{"formula": "IGZO", "sg": "P2/m", "case": "Pt_Ga defect, cation-ordered phase, lowest-total-energy configuration at each defect charge", "xc": "HSE06", "remark": "the supercell may bias an open shell's anisotropy; not checked against measurements", "formation energy sensitivity to equibiaxial tensile strain in the (001) plane for the defect with charge 0, ∂E_form/∂ε [meV/%]": -101, "strain coefficient of the formation energy for uniaxial stress along [100], tension positive, charge state q = 0 [meV/%]": 32}
{"formula": "gas-phase dissociative ionization e⁻ + AlH2(iBu) → AlH(iBu)⁺ + H + 2 e⁻", "xc": "ωB97M-V//ωB97X-D3(BJ)", "remark": "not checked against measurements", "thermochemical onset at 0 K [eV]": 9.63}
{"formula": "hydroxylated α-Al2O3(0001), with 15.3 bridging OH per nm²", "case": "surface Al atom (bonded to 5 O; 1.4 Å below the adsorbate-free surface's top heavy atom) beside the adsorbed product of the step O-MoF5* + H2O → O-MoF4(OH)* + HF (earlier: MoF6 binds at O-H and loses F as HF), coverage 0.73 per nm²", "xc": "r2SCAN ΔSCF on r2SCAN+rVV10 geometries", "remark": "its lab check passed, but had no case like this; the product may have lower forms", "XPS chemical shift of Al 2p3/2 from the substrate component [eV]": 0.53, "initial-state component of the Al 2p3/2 binding energy shift with respect to the substrate line [eV]": 0.36, "Al 2p3/2 XPS shift due to final-state effects, measured from the substrate's own peak [eV]": 0.17}
{"formula": "AlCl3 adsorbed on bare α-quartz SiO2(0001), closed by siloxane bridges", "case": "coverage 0.70 per nm², intact", "xc": "rev-vdW-DF2//r2SCAN+rVV10", "remark": "not checked against measurements; counts from the monomer, though the vapour can be largely dimers", "adsorption energy E_ads (negative = exothermic) [eV]": -0.59}
{"formula": "amorphous InZnO_x (In/Zn = 1/2)", "case": "Zn atom (bonded to 3 O; 3.35 Å from the defect) at interstitial H (charge +1; as a hydroxyl; nearest metals Zn at 2.4 Å, Zn at 2.6 Å, Zn at 2.6 Å, In at 2.7 Å and In at 2.8 Å)", "xc": "LAK on r2SCAN geometries", "remark": "such values missed their lab check; a learned potential made the glass", "electric quadrupole interaction constant C_Q(⁶⁷Zn) [MHz]": 54.1}
{"formula": "the aqueous reaction H2O2 + SiH(OH)(SiH3)2 → H2O + SiH(OH)(SiH3)(OSiH3)", "case": "undissociated molecules at 1 mol/L in pure water, no explicit solvent", "xc": "LC-ωPBE-D3(BJ)/SMD//B3LYP-D4", "remark": "checked against only a few measurements", "reaction Gibbs energy ΔrG at 25 °C [kJ/mol]": -516.2}
{"formula": "amorphous In-Ga-Zn oxide (In:Ga:Zn = 5:1:6)", "case": "In atom (bonded to 6 O; 3.09 Å from the defect) at interstitial H (charge +1; as a hydroxyl; nearest metals Zn at 2.5 Å, In at 2.5 Å, Ga at 2.6 Å, Zn at 2.7 Å and Zn at 3.0 Å)", "xc": "r2SCAN", "remark": "not checked against measurements; a learned potential made the glass; includes a lasting rearrangement of the glass; without the cell's charged background, about 0.2 eV higher per unit of positive charge; with the core hole its sign may differ", "In 1s binding energy shift in the initial-state approximation, relative to the In mean in the pristine film [eV]": 0.46, "In 1s BE shift (initial state only, same atom, defective minus pristine) [eV]": 0.22}
{"formula": "Ge–Ge oxidation in GeH₂F–GeH₃ (Ge cluster model) by CH3CO3H(aq)", "case": "microsolvated by 3 additional H2O, c(etchant) = 1 mol/L, oxidation in multiple steps", "xc": "PBE0-D3(BJ)/SMD//B3LYP-D4", "remark": "this method missed its lab check", "free energy of the pre-reaction complex with respect to the isolated reactants at 25 °C [kJ/mol]": 22.2, "Gibbs free energy of the intermediate (adduct) relative to the separated reactants at 25 °C [kJ/mol]": 54.7, "Gibbs free energy of TS2 (Ge–O bond formation, Ge–Ge and O–O bond cleavage, 2 H transfers) relative to the separated reactants at 25 °C [kJ/mol]": 106.9, "relative Gibbs energy of the post-reaction complex (25 °C, separated reactants as zero) [kJ/mol]": -339.6}
{"formula": "FeSi-type cobalt monosilicide", "case": "B_Si defect", "xc": "PBEsol", "remark": "not checked against measurements", "algebraically smallest eigenvalue of Pij, the elastic dipole tensor (positive if the crystal expands) [eV]": -9.7, "middle principal value of the elastic dipole tensor Pij (positive = expands the crystal) [eV]": -6.1, "largest principal value of the elastic dipole tensor (positive for lattice expansion) [eV]": -6.1}
{"formula": "gas-phase reaction MoCl5(SH) → MoCl5 + SH", "xc": "PBE0-D3(BJ)", "remark": "not checked against measurements", "BDE at 298 K [kJ/mol]": 78.7, "reaction entropy at 298 K and 1 bar [J/(mol K)]": 154}
{"formula": "a free-standing (101) film of 7 cation layers cut from non-polar orthorhombic (Pbcn) HfO2", "case": "indexed on a 4.9 × 5.7 × 5.2 Å cell, bare", "xc": "r2SCAN+rVV10", "remark": "not checked against measurements; the k-mesh can miss a band edge", "electron affinity from the bulk band edge for the surface with the higher vacuum level [eV]": 1.75, "bulk-referenced electron affinity (lower-vacuum-level side) [eV]": 1.44}
{"formula": "the gas-phase reaction MoOF4 + Si(NH2)(OSiH3)3 → MoO(NH2)F3 + SiF(OSiH3)3", "case": "second reactant: a molecular model of an amino group on oxide; surface modeled: silicon oxynitride", "xc": "ωB97X-D3(BJ)", "Mo–N internuclear separation for the new bond in the first-listed product [Å]": 1.90, "BO_Mayer(Mo–N) of the new bond in product 1": 1.27, "partial atomic charge (Hirshfeld) on Mo in product 1 [e]": 1.06, "new Si–F bond length in the second product [Å]": 1.58, "Mayer bond order of the second product's new silicon–fluorine bond": 1.22, "Hirshfeld partial charge on Si at the reaction center of the second product [e]": 0.63}
{"formula": "zirconium silicate", "sg": "I4₁/amd", "case": "V_Zr defect, charge -3, spin 1/2, about Cs symmetry, nucleus: Zr with 8 O at 2.13 to 2.28 Å, 4.59 Å from the atom with the most spin", "xc": "PBEsol on HSE06 geometries", "remark": "this charge is never the stable one; the state is in doubt; the isotropic part lacks core polarization", "⁹¹Zr anisotropic hyperfine coupling constant b (A∥ = a + 2b) [MHz]": -0.05}
{"formula": "isolated neutral Fe–Tc atom pair", "case": "lowest state identified, spin-unrestricted SCF", "xc": "scalar-relativistic CCSD(T)", "remark": "unlike r2SCAN's", "Nα − Nβ at R = 1.6 Å": 1}
{"formula": "Cu(C₂H₃N)(H₂O)₅²⁺ (aq)", "case": "octahedral, doublet, ligand bound by 1 N; ligand, in any protonation state: acetonitrile", "xc": "ωB97M-V/SMD//B3LYP-D4 with no outer waters", "Wiberg bond order of the Cu–N bond to the ligand": 0.24, "smallest Wiberg bond order among the Cu–OH2 bonds": 0.07, "maximum Cu–OH₂ Wiberg bond index": 0.18}
{"formula": "gas-phase reaction GaMe3(thf) → GaMe3 + THF", "case": "thf: tetrahydrofuran", "xc": "PBE0-D3(BJ)", "reactant Ga-O distance to the leaving group [Å]": 2.189, "overall Wiberg-Mayer bond order between the leaving ligand and the rest of the complex": 0.29, "k_rel (relaxed force constant) of the bond undergoing dissociation [N/m]": 49, "Bader charge of the leaving ligand in the reactant [e]": 0.05, "electronic dissociation energy to unrelaxed fragments [kJ/mol]": 73}
{"formula": "bare Ru(0001)", "case": "MoCl5 adsorbed on a full inhibitor layer of (dimethylamino)trimethylsilane (bound by SiMe3(NMe2) → SiC5H14N* + ½ H2; 1.9 per nm²), 1.57 nm² cell", "xc": "transition-state theory on optB88-vdW//r2SCAN+rVV10", "remark": "not checked against measurements; the inhibitors move aside, over an unknown barrier; with estimated vibrations", "activation energy for molecular desorption from the Arrhenius equation at 400 °C [eV]": 4.47, "lg(k_des/s⁻¹), molecular desorption, T = 250 °C": -24.5, "lg(k_des/s⁻¹), molecular desorption, T = 400 °C": -14.9, "lg(k_des/s⁻¹), molecular desorption, T = 550 °C": -8.8}
{"formula": "4H-silicon carbide", "sg": "P6₃mc", "case": "Tc_Si defect, at the k site of Si, total magnetic moment 2 μ_B for q = +1 and 1 μ_B for q = 0", "xc": "DD-r2SCAN", "remark": "such values missed their lab check", "free-to-bound emission linewidth at 0 K (electron capture in charge state +1) [eV]": 0.32, "PL band width W(0 K) for hole capture by the 0 state [eV]": 0.33}
{"formula": "Si₀.₅Ge₀.₅(100)-2×1 capped with one F per dimer atom", "case": "etch step F2(g) → F (on a further Ge) + F (on its neighbour Ge and a further Ge), with the surface's Ge-Ge parted (the first reaction of F2 near the Si-Ge back bond of (*Ge)(*Si)SiF2; once the site has reacted with 1 F2), site with one Si initially bonded to two F (1.59, 1.59 Å), one Si (2.34 Å) and one Ge (2.38 Å), cell area 1.22 nm²", "xc": "rev-vdW-DF2//r2SCAN+rVV10", "remark": "not checked against measurements; one random arrangement of the alloy", "E_ads of the reactant prior to reaction (more negative = stronger binding) [eV]": -0.14, "ΔE from the separated reactants to the product [eV]": -4.53}
{"formula": "rupture of the Si–F bond of the post-halogen-etch silicon model cluster Si(SiH₃)₃–F by H₃PO₄(aq)", "case": "3 additional explicit water molecules, 1 M etchant, associative mechanism", "xc": "r2SCAN-D4/SMD//B3LYP-D4", "remark": "this method missed its lab check", "free energy of activation ΔG_act (25 °C, max. rise from reactants or any prior minimum) [kJ/mol]": 64.2, "log10 of the pseudo-first-order Eyring rate constant per bond in s⁻¹ at 25 °C and 1 mol/L etchant": 1.6}
{"formula": "HfO₂:Mg (Pca2₁, 6.25% cation-site substitution, 3.12% of O sites vacant for charge balance)", "case": "unstressed, one Hf₃₀Mg₂O₆₂ special quasi-random structure, single-domain, long axis labelled 1, positive 3 along the polarization relative to the fluorite parent phase", "xc": "HSE06", "remark": "not checked against measurements", "elastic stiffness constant C11 [GPa]": 355, "elastic stiffness constant C22 [GPa]": 395, "elastic stiffness constant C33 [GPa]": 407, "elastic stiffness constant C23 [GPa]": 129, "elastic stiffness constant C13 [GPa]": 103, "elastic stiffness constant C12 [GPa]": 135}
{"formula": "clean (100)-oriented TiN surface", "case": "reaction MoOF4 → MoOF3* + F* at a full inhibitor layer of aniline (bound by aniline → C6H6N* + ½ H2; 4.5 per nm²), surface cell area 1.78 nm²", "xc": "r2SCAN+rVV10", "remark": "the inhibitors move aside, over an unknown barrier", "transition-state Bader charge of the reacting Mo atom [e]": 2.33, "transition-state Bader charge of the reacting F atom [e]": -0.74}
{"formula": "gaseous SbCl5", "case": "name: antimony pentachloride", "xc": "ωB97M-V without VV10//ωB97X-D3(BJ)", "remark": "not checked against measurements", "mean static electronic polarisability [Å³]": 16.5}
{"formula": "gas-phase reaction WF4Cl2 → WF4Cl + Cl", "xc": "CCSD(T)//PBE0-D3(BJ)", "BDE at 298 K [kJ/mol]": 277.3}